Formula; Case; Theory; Remark; Result
Ge(GeH3)2(OH)-GeH3 + HF reaction in water (Ge-Ge cleavage, Ge cluster model); adduct-free direct pathway, 1 M etchant, 3 added explicit waters; ωB97M-V/SMD//B3LYP-D4; this method missed its lab check; "Gibbs energy of the reactant complex relative to the separated reactants (25 °C) 15.9 kJ/mol; Gibbs energy of the first transition state relative to the separated reactants (Ge-F forms, Ge-Ge breaks and 2 H transfers, 25 °C) 135.7 kJ/mol; Gibbs energy of the intermediate relative to the separated reactants (with the bond broken and a new group on the center, 25 °C) 130.1 kJ/mol; Gibbs energy of the product complex relative to the separated reactants (25 °C) 2.7 kJ/mol"
aqueous Si(NHSiH3)(OSiH3)(OH)-NHSiH3 + HF + H3O⁺ reaction (Si–N cleavage, silicon oxynitride cluster model); reactants plus 3 explicit H2O, preformed etchant complex conc. 1 M, associative mechanism; ωB97M-V/C-PCM//B3LYP-D4; this method missed its lab check; "Gibbs energy of the reactant complex relative to the separated reactants (25 °C) 15.9 kJ/mol; Gibbs energy of the first transition state relative to the separated reactants (Si-F forms and H transfer, 25 °C) 21.1 kJ/mol; Gibbs energy of the first intermediate relative to the separated reactants (adduct, 25 °C) -10.7 kJ/mol; Gibbs energy of the second intermediate relative to the separated reactants (adduct, 25 °C) -3.9 kJ/mol; Gibbs energy of the second transition state relative to the separated reactants (H transfer, 25 °C) -7.0 kJ/mol; Gibbs energy of the third intermediate relative to the separated reactants (adduct, 25 °C) -38.9 kJ/mol"
aqueous reaction of HF with Sn(OH)3-NHSn(OH)3 (a model cluster for the oxidised surface of tin nitride) that breaks the Sn–N bond; 1 M etchant, 3 more waters treated explicitly, bond from the metal to the incoming group forms first; r²SCAN-D4/SMD//B3LYP-D4; "this method missed its lab check; includes the metal's uptake of water; the metal may hold too few waters; forms with a further bridge, which can be much lower, were left out"; "Gibbs energy of the reactant complex relative to the separated reactants (25 °C) -103.5 kJ/mol; Gibbs energy of the first transition state relative to the separated reactants (Sn-F forms, Sn-O breaks and H transfer, 25 °C) -87.2 kJ/mol; Gibbs energy of the intermediate relative to the separated reactants (with the bond whole and a new group other than water on the metal, 25 °C) -132.4 kJ/mol; Gibbs energy of the second transition state relative to the separated reactants (Sn-N breaks, 25 °C) -75.6 kJ/mol; Gibbs energy of the product complex relative to the separated reactants (25 °C) -132.3 kJ/mol"
aqueous Si-O bond rupture in the SiF3-OSi(NH2)3 cluster model of Si oxynitride with F⁻ as the etching species; 3 additional explicit H₂O, etchant at 1 mol L⁻¹, associative reaction path; LC-ωPBE-D3(BJ)/SMD//B3LYP-D4; this method missed its lab check; "Gibbs energy of the reactant complex relative to the separated reactants (25 °C) 41.6 kJ/mol; Gibbs energy of the first intermediate relative to the separated reactants (adduct, 25 °C) -19.8 kJ/mol; Gibbs energy of the second transition state relative to the separated reactants (Si-O forms, 25 °C) 10.2 kJ/mol; Gibbs energy of the second intermediate relative to the separated reactants (adduct, 25 °C) -9.7 kJ/mol; Gibbs energy of the third transition state relative to the separated reactants (H transfer, 25 °C) -10.0 kJ/mol; Gibbs energy of the third intermediate relative to the separated reactants (adduct, 25 °C) -29.3 kJ/mol"
the aqueous cleavage of the Si-Si bond of SiH2(SiH3)-SiH3 (a cluster model of silicon) by HF2⁻; 3 further explicit waters, etchant at 1 mol/L, associative path; LC-ωPBE-D3(BJ)/SMD//B3LYP-D4; this method missed its lab check; "Gibbs energy of the reactant complex relative to the separated reactants (25 °C) 30.1 kJ/mol; Gibbs energy of the first transition state relative to the separated reactants (Si-F forms and 2 H transfers, 25 °C) 77.3 kJ/mol; Gibbs energy of the first intermediate relative to the separated reactants (adduct, 25 °C) 72.5 kJ/mol; Gibbs energy of the second intermediate relative to the separated reactants (with the bond broken and a new group on the center, 25 °C) 122.4 kJ/mol; Gibbs energy of the third intermediate relative to the separated reactants (with the bond broken and a new group on the center, 25 °C) 120.7 kJ/mol; Gibbs energy of the fourth transition state relative to the separated reactants (2 H transfers, 25 °C) 117.0 kJ/mol"
the aqueous cleavage of the Ge-Ge bond of Ge(GeH3)F2-GeH3 (a cluster model of germanium) by HF; 3 further explicit waters, etchant at 1 mol/L, direct path with no adduct; r²SCAN-D4/SMD//B3LYP-D4; this method missed its lab check; "Gibbs energy of the reactant complex relative to the separated reactants (25 °C) 25.2 kJ/mol; Gibbs energy of the intermediate relative to the separated reactants (with the bond broken and a new group on the center, 25 °C) 132.3 kJ/mol; Gibbs energy of the second transition state relative to the separated reactants (2 H transfers, 25 °C) 136.8 kJ/mol; Gibbs energy of the product complex relative to the separated reactants (25 °C) 13.6 kJ/mol"
aqueous cleavage of the P-O bond of PO(OH)2-OSi(OH)3 (a cluster model of phosphosilicate glass) by water (helped by H3PO4); 3 additional explicit H₂O, etchant at 1 mol L⁻¹, associative reaction path; PBE0-D3(BJ)/SMD//B3LYP-D4; this method missed its lab check; "Gibbs energy of the reactant complex relative to the separated reactants (25 °C) -17.5 kJ/mol; Gibbs energy of the first transition state relative to the separated reactants (P-O forms and 2 H transfers, 25 °C) 90.0 kJ/mol; Gibbs energy of the intermediate relative to the separated reactants (adduct, 25 °C) 77.2 kJ/mol; Gibbs energy of the second transition state relative to the separated reactants (P-O breaks and 2 H transfers, 25 °C) 91.0 kJ/mol; Gibbs energy of the product complex relative to the separated reactants (25 °C) -21.2 kJ/mol"
aqueous SiH(SiH3)2–F + H2O reaction (Si–F cleavage, cluster model of Si following a halogen etch); associative pathway in pure water, 3 extra explicit H2O; ωB97M-V/C-PCM//B3LYP-D4; this method missed its lab check; "Gibbs energy of the reactant complex relative to the separated reactants (25 °C) 20.6 kJ/mol; Gibbs energy of the intermediate relative to the separated reactants (adduct, 25 °C) 78.9 kJ/mol; Gibbs energy of the product complex relative to the separated reactants (25 °C) 33.5 kJ/mol"
aqueous-phase B–O bond scission by OH⁻ in the borosilicate glass model cluster [B(OH)3-OSiH3]⁻; reactants plus 3 explicit H2O, etchant conc. 1 M, dissociative mechanism; DLPNO-CCSD(T)/CBS//B3LYP-D4 plus ωB97M-V/SMD solvation; "this method missed its lab check; continuum solvation is poor at so high a charge"; "Gibbs energy of the reactant complex relative to the separated reactants (25 °C) 37.4 kJ/mol; Gibbs energy of the first transition state relative to the separated reactants (B-O breaks, 25 °C) 62.8 kJ/mol; Gibbs energy of the intermediate relative to the separated reactants (with the bond broken and nothing in its place, 25 °C) 30.9 kJ/mol; Gibbs energy of the second transition state relative to the separated reactants (B-O forms, 25 °C) 62.5 kJ/mol; Gibbs energy of the product complex relative to the separated reactants (25 °C) 7.2 kJ/mol"
cleavage of the Si–O bond by aqueous HF2⁻ in the Si(OSiH3)3-OSiH3 cluster model of SiO2; 3 additional explicit H₂O, etchant at 1 mol L⁻¹, associative reaction path; LC-ωPBE-D3(BJ)/SMD//B3LYP-D4; this method missed its lab check; "Gibbs energy of the reactant complex relative to the separated reactants (25 °C) 40.0 kJ/mol; Gibbs energy of the first transition state relative to the separated reactants (Si-F forms, 25 °C) 62.4 kJ/mol; Gibbs energy of the first intermediate relative to the separated reactants (adduct, 25 °C) 43.9 kJ/mol; Gibbs energy of the second intermediate relative to the separated reactants (adduct, 25 °C) 44.1 kJ/mol; Gibbs energy of the third transition state relative to the separated reactants (Si-O breaks, 25 °C) 60.8 kJ/mol; Gibbs energy of the product complex relative to the separated reactants (25 °C) 27.6 kJ/mol"
aqueous cleavage of the Si-Si bond of SiH2-SiH2 in the ring SiH2(SiH2)5 (a cluster model of amorphous silicon) by water; associative pathway in pure water, 3 extra explicit H2O; LC-ωPBE-D3(BJ)/SMD//B3LYP-D4; this method missed its lab check; "Gibbs energy of the reactant complex relative to the separated reactants (25 °C) 20.9 kJ/mol; Gibbs energy of the first intermediate relative to the separated reactants (adduct, 25 °C) 122.6 kJ/mol; Gibbs energy of the second transition state relative to the separated reactants (Si-Si breaks, 25 °C) 139.6 kJ/mol; Gibbs energy of the second intermediate relative to the separated reactants (with the bond broken and a new group on the center, 25 °C) 123.1 kJ/mol; Gibbs energy of the product complex relative to the separated reactants (25 °C) -27.5 kJ/mol"
the aqueous cleavage of the Si-C bond of Si(OH)3-C(SiH3)3 (a cluster model of SiC or SiCO) by HF; 3 further explicit waters, etchant at 1 mol/L, associative path; ωB97M-V/SMD//B3LYP-D4; this method missed its lab check; "Gibbs energy of the reactant complex relative to the separated reactants (25 °C) 17.9 kJ/mol; Gibbs energy of the first transition state relative to the separated reactants (Si-F forms, 25 °C) 72.7 kJ/mol; Gibbs energy of the first intermediate relative to the separated reactants (adduct, 25 °C) 39.8 kJ/mol; Gibbs energy of the second intermediate relative to the separated reactants (with the bond broken and a new group on the center, 25 °C) 100.7 kJ/mol; Gibbs energy of the third transition state relative to the separated reactants (3 H transfers, 25 °C) 105.1 kJ/mol; Gibbs energy of the product complex relative to the separated reactants (25 °C) -75.4 kJ/mol"
Si–O bond-breaking reaction in aqueous HF2⁻ etching of strained SiO2, modeled at SiF2-O in the ring cluster SiF2O(SiH2O); 3 additional explicit H₂O, etchant at 1 mol L⁻¹, associative reaction path; ωB97M-V/SMD//B3LYP-D4; this method missed its lab check; "Gibbs energy of the reactant complex relative to the separated reactants (25 °C) 24.6 kJ/mol; Gibbs energy of the first intermediate relative to the separated reactants (adduct, 25 °C) -34.1 kJ/mol; Gibbs energy of the second transition state relative to the separated reactants (2 H transfers, 25 °C) -32.0 kJ/mol; Gibbs energy of the second intermediate relative to the separated reactants (adduct, 25 °C) -53.4 kJ/mol; Gibbs energy of the third transition state relative to the separated reactants (Si-F forms, Si-O breaks and 4 H transfers, 25 °C) -18.1 kJ/mol; Gibbs energy of the product complex relative to the separated reactants (25 °C) -145.6 kJ/mol"
the aqueous cleavage of the In-O bond of In(OH)2(H2O)-OZn(OH)(H2O)2 (a cluster model of an oxide of In, Ga, Zn or Sn, such as IGZO or ITO) by HF with H3O⁺; 3 further explicit waters, etchant at 1 mol/L, its parts already together, a path on which the metal first binds the new group; PBE0-D3(BJ)/SMD//B3LYP-D4; "this method missed its lab check; includes the metal's uptake of water; the metal may hold too few waters; forms with a further bridge, which can be much lower, were left out"; "Gibbs energy of the reactant complex relative to the separated reactants (25 °C) -92.8 kJ/mol; Gibbs energy of the first transition state relative to the separated reactants (In-F forms, 25 °C) -66.4 kJ/mol; Gibbs energy of the first intermediate relative to the separated reactants (with the bond whole and a new group other than water on the metal, 25 °C) -96.7 kJ/mol; Gibbs energy of the second transition state relative to the separated reactants (2 H transfers, 25 °C) -61.9 kJ/mol; Gibbs energy of the second intermediate relative to the separated reactants (with the bond whole and a new group other than water on the metal, 25 °C) -57.5 kJ/mol; Gibbs energy of the product complex relative to the separated reactants (25 °C) -83.7 kJ/mol"
Ga–P bond scission in Ga(OH)2(H2O)-PH2, a molecular model of GaP, via acidic hydrolysis with H3O⁺ in water; 3 additional explicit water molecules, 1 M etchant, hydrolysis; r²SCAN-D4/SMD//B3LYP-D4; "this method missed its lab check; includes the metal's uptake of water; the metal may hold too few waters"; "Gibbs energy of the reactant complex relative to the separated reactants (25 °C) -20.0 kJ/mol; Gibbs energy of the first transition state relative to the separated reactants (H transfer, 25 °C) 31.9 kJ/mol; Gibbs energy of the intermediate relative to the separated reactants (with the bond whole and no new group other than water on the metal, 25 °C) -2.6 kJ/mol; Gibbs energy of the product complex relative to the separated reactants (25 °C) -16.2 kJ/mol"
water-induced Si–Si bond scission in the Si(SiH3)2(OH)-SiH3 cluster model of silicon in aqueous solution; direct pathway with no adduct intermediate, in pure water, 2 extra water molecules treated explicitly; r²SCAN-D4/SMD//B3LYP-D4; this method missed its lab check; "Gibbs energy of the reactant complex relative to the separated reactants (25 °C) 8.1 kJ/mol; Gibbs energy of the transition state relative to the separated reactants (Si-O forms, Si-Si breaks and 4 H transfers, 25 °C) 111.7 kJ/mol; Gibbs energy of the product complex relative to the separated reactants (25 °C) -67.8 kJ/mol"